Simulation summary

Compound, Space group, Theory, Result
CsNa₂WBr₈, "P1̄, no. 2", r2SCAN+U+rVV10, net magnetization 0.028 T
RbCr₄TiSe₈, "C2/m, no. 12", r²SCAN, net magnetization 0.49 T; spin polarization at the Fermi level 100 %
AcScNpO6, P-31c, r2SCAN+U, net magnetization 0.082 T
Y₂MnRu₃, "P6₃/mmc, no. 194", r²SCAN, net magnetization 0.26 T; spin polarization at the Fermi level -28 %
ScFeCoB₂, "I4̄m2, no. 119", r²SCAN, net magnetization 0.60 T; spin polarization at the Fermi level 13 %
Hg₃ReF₆, "C2/m, no. 12", r2SCAN+rVV10, net magnetization 0.14 T; spin polarization at the Fermi level 62 %
K₄Cr₂O₇, "C2, no. 5", r2SCAN+U, net magnetization 0.11 T
ZnVF6, C2/m, r2SCAN+U, net magnetization 0.11 T
Mn2Se2S, R-3m, r2SCAN+rVV10, net magnetization 0.95 T; spin polarization at the Fermi level 100 %
Ag₄CuCl₈, "C2/m, no. 12", r2SCAN+rVV10, net magnetization 0.002 T; spin polarization at the Fermi level -55 %
Fr₃UBr₆, "P2₁/c, no. 14", r2SCAN+U, net magnetization 0.073 T
MgMn₃Ru₃As₄, "P6̄m2, no. 187", r²SCAN, net magnetization 0.67 T; spin polarization at the Fermi level 36 %
EuTiSbO₆, "P312, no. 149", r²SCAN, net magnetization 0.60 T
NaEu(SO4)2, P21/m, r²SCAN, net magnetization 0.45 T
CrGa, "R3̄m, no. 166", r²SCAN, net magnetization 0.034 T; spin polarization at the Fermi level -14 %
NaMn₂CrF₈, "Cmmm, no. 65", r2SCAN+U, net magnetization 0.99 T